DFT results

Sc2GaSn3 (I4_1/amd) by r2SCAN -> permittivity at 633 nm (ε1) -4.6, permittivity at 633 nm (ε2) 22